## pseudomorphic Os on single-layer MoS$_{2}$
rev-vdW-DF2 results
remark: the same calculation in r2SCAN+rVV10 missed its lab check on wetting
ΔE per atom for adding monolayer 1 from unstrained bulk metal (< 0 for wetting): 3.74 eV
layer-resolved formation energy per atom, ML 2, relative to unstrained bulk metal: 0.47 eV
layer-resolved formation energy per atom, ML 3, relative to unstrained bulk metal: 0.80 eV
areal energy cost of depositing the first monolayer from the bulk metal (negative if favorable): 6.88 J/m^2
E$_{b}$ per atom at 1 ML vs. free atoms (positive = bound): 4.97 eV

## clean (110) facet of W, MoCl5 adsorbed on a full inhibitor layer of ethanol (bound by EtOH → C2H5O* + ½ H2; 6.7 per nm²), less one molecule per cell,, 1.48 nm² periodic slab model
rev-vdW-DF2//r2SCAN+rVV10 results
remark: not checked against measurements; it binds more strongly between the inhibitors; the adsorbed precursor is ionized, so this holds only at about one per cell; the reference layer relaxed to a lower form
adsorption energy for molecular (undissociated) adsorption, negative if favorable: -1.76 eV

## H_i in a-In-Ga-O (In:Ga = 1:1), number of atoms: 180, sample index: 2, Fermi level: CBM, reference: ½H$_{2}$
HSE06 (relaxed in HSE06) results
remark: a learned potential made the glass; the activation energy is too high, to judge by measurements; the highest saddle's energy is only estimated
ΔE$_{f}$(min) + ΔE$_{m}$(long-range) for charge state +1: 0.31 eV

## MoCl$_{5}$ adsorption on AlN(0001) covered by NH$_{2}$ on 0.75 and NH$_{3}$ on 0.25 of the top Al atoms, non-dissociative adsorption, θ = 1.00 nm⁻²
r2SCAN+rVV10 results
remark: the gap nearly closes, so it's sensitive to the cell and method; the slab has an unscreened polarization field; at best metastable, as a reacted form is lower in r2SCAN+rVV10
E$_{def}$,surf: 0.09 eV
adsorbate strain energy (distortion/interaction analysis): 0.10 eV
ΔE$_{int}$ of the deformed adsorbate and slab: -0.89 eV
nonlocal dispersion contribution to the adsorption energy: -0.41 eV
adsorption ΔZPE: 0.01 eV
harmonic wavenumber of the highest-frequency adsorbate mode: 455 cm^-1

## first intermediate in the aqueous cleavage of the Si-N bond of Si(OSiH3)2(NH2)-NHSiH3 (a cluster model of silicon oxynitride) by HF, 3 further explicit waters, etchant at 1 mol/L, associative path; at this point: adduct
B3LYP-D4/C-PCM results
Si(central)–N(leaving) bond length: 1.718 Å
internuclear separation R(Si–F) of the new bond: 1.731 Å
angle of the new bond relative to the bond to the leaving group: 90 deg

## InGaZnO$_{4}$ (amorphous), O atom (bonded to 2 In, 1 Ga and 1 Zn; to 1 In, 1 Ga and 1 Zn without the defect; 3.55 Å from the defect) at an O vacancy (charge +2; the missing O was bonded to 1 Ga and 2 Zn; nearest metals Zn at 2.0 Å, Zn at 2.0 Å, Ga at 2.6 Å, Ga at 2.9 Å and In at 3.7 Å)
r²SCAN results
remark: not checked against measurements; a learned potential made the glass; includes a lasting rearrangement of the glass; without the cell's charged background, about 0.2 eV higher per unit of positive charge; with the core hole its sign may differ
initial-state O 1s binding energy relative to the average for oxygen in the defect-free film: 0.40 eV
O 1s BE shift (initial state only, same atom, defective minus pristine): 0.19 eV

## amorphous InGaZnO_x (In/Ga/Zn molar ratio 3/1/2), O atom (bonded to 1 In, 1 Ga and 1 Zn; 3.53 Å from the defect) at an O vacancy (charge +2; the missing O was bonded to 2 In and 1 Ga; nearest metals In at 2.2 Å, In at 2.5 Å, Ga at 3.0 Å, Ga at 3.1 Å and In at 3.3 Å)
HSE06 on r2SCAN geometries results
remark: such values missed their lab check; a learned potential made the glass; includes a lasting rearrangement of the glass
¹⁷O quadrupole coupling constant (C_Q): 4.71 MHz

## initially bare Si0.5Ge0.5(100), with buckled dimers (p(2×2)), after adsorbing 9.8 F per nm², removal of one surface atom as GeF4(g), 1.23 nm² cell
RPBE//r2SCAN+rVV10 results
remark: not checked against measurements; a rebuilt layer, which a real surface needn't reach; an upper bound; one random arrangement of the alloy
removal energy of the most easily removed site found, with surface species providing any ligands: 4.96 eV

## bare C54-TiSi2(001), surface Ti atom (bonded to 8 Si, and to Cl and Mo of the adsorbate; level with the adsorbate-free surface's top heavy atom) beside intact adsorbed MoO2Cl2, coverage 0.64 per nm²
RPBE ΔSCF on r2SCAN+rVV10 geometries results
remark: its lab check passed, but had no case like this; the thin slab distorts; the surface is metastable, as it has a lower form; partly dissociated, with a bond stretched by over 18%; at best metastable, as a reacted form is lower
Ti 2p3/2 BE shift from the substrate signal: 0.58 eV

## dissociation of adsorbed SiF into adsorbed F and adsorbed Si on the Si-terminated NbSi$_{2}$(10$\bar{1}$2) surface
harmonic transition-state theory on optB88-vdW//rev-vdW-DF2 results
remark: the same calculation in rev-vdW-DF2 missed its lab check on barriers; the surface itself rearranges
decadic logarithm of the forward rate coefficient in s⁻¹ at 200 °C: -0.2
decadic logarithm of the forward rate coefficient in s⁻¹ at 300 °C: 2.0
decadic logarithm of the forward rate coefficient in s⁻¹ at 400 °C: 3.6
log10 of the reverse rate constant in s⁻¹ at 300 °C, per site at unit coverages: 4.0

## borophosphosilicate glass with three B and two P to 14 Si (modelled as Si28B6P4O75), reaction P=O + NH3 → P(NH2)-OH of one molecule with one P=O bond, at one 1.45 Å bond picked for a low transition state, with the attacked P bonded to O at 1.45, O at 1.56, O at 1.57 and O at 1.58 Å, and the double bond's O to P at 1.45 Å, the 2nd of 2 such
r2SCAN on r2SCAN+rVV10 geometries results
remark: not checked against measurements; the glass is a bond-switching model
energy of the pre-reaction complex relative to the gas-phase molecule and the bare glass: -0.24 eV

## TiO$_{2}$:Ga (rutile, 2 Ga_Ti + 1 V_O in 8 f.u.), (110) layer lattice-matched by strain to IrO$_{2}$, lowest in energy of the arrangements tried, space group P1, parent rutile cell axes with a ≤ b
GGA-PBEsol results
remark: not checked against measurements; for one orientation of the dopants; undoped rutile TiO2 comes out much too soft; includes local shifts around the defects
avg. Ti polar shift ∥ a: 0.117 Å
average polar shift of Ti in the b direction: 0.054 Å
polar displacement parallel to c averaged over titanium sites: 0.092 Å

## gas-phase reaction Ti(C5Me5)(OMe)3 → Ti(C5Me5)H(OMe)2 + HCHO
transition-state theory on ωB97M-V//PBE0-D3(BJ) results
remark: not checked against measurements
log10[k∞(200 °C)/s⁻¹]: -13.2
log10[k∞(300 °C)/s⁻¹]: -8.6
log10[k∞(400 °C)/s⁻¹]: -5.4

## Re on Mo's site in free-standing monolayer MoS2 (2H) under 2% biaxial tension
HSE results
stable charge state at midgap Fermi level: 1 e
most positive stable charge state: 1 e
most negative stable charge state: 0.00 e

## splitting of CH$_{3}$CH(CH$_{2}$)NC(CH$_{3}$)NCH(CH$_{3}$)CH$_{3}$* into CH$_{3}$CH(CH$_{3}$)NC(CH$_{3}$)N* + CH$_{3}$CHCH$_{2}$* on the mixed aluminum/nickel-terminated NiAl(110) surface
harmonic transition-state theory on r2SCAN+rVV10//rev-vdW-DF2 results
remark: the same calculation in rev-vdW-DF2 missed its lab check on barriers
decadic logarithm of the forward rate coefficient in s⁻¹ at 200 °C: 5.4
decadic logarithm of the forward rate coefficient in s⁻¹ at 300 °C: 6.8
decadic logarithm of the forward rate coefficient in s⁻¹ at 400 °C: 7.8
log10 of the reverse rate constant in s⁻¹ at 300 °C, per site at unit coverages: 2.1

## rutile titanium dioxide, Cu on the Ti site (Cu$_{\mathrm{Ti}}$), charge 0, spin 3/2, about C1 symmetry, nucleus: O with 1 Cu at 1.97 Å and 2 Ti at 2.14 to 2.17 Å, 1.97 Å from the atom with the most spin
r2SCAN on HSE06 geometries results
remark: a lower, rearranged state exists
¹⁷O nuclear quadrupole coupling e²Qq/h: -11.2 MHz
net spin within the atom's Voronoi cell: 0.963 electrons